First-principles data

A neutral W vacancy (Vac_W) in VW in Pm-3m (32-atom cell) was studied in LDA, where its density of states within about 0.4 eV of the Fermi level equals 0.919 states/eV per atom.
Within PBEsol, La2LuP5Y2 in C2/m is found to have a density of states within about 0.4 eV of the Fermi level of 0.156 states/eV per atom.
Co2MnNi4Pt in P-4m2 was studied in r2SCAN, where its density of states within about 0.4 eV of the Fermi level equals 0.897 states/eV per atom, its spin polarisation near the Fermi level equals -61.76 % and its largest spin moment on one atom equals 3.491 μB.
A neutral Ni antisite on the Pt site (Ni_Pt) (next to 6 Ni and 6 Pt) in CoNi3Pt4 in C2/m (24-atom cell) was studied in HSEsol, where its density of states within about 0.4 eV of the Fermi level equals 0.300 states/eV per atom, its spin polarisation near the Fermi level equals -11.12 %, its net spin moment of the cell equals 18.38 μB and its largest spin moment on one atom equals 2.229 μB.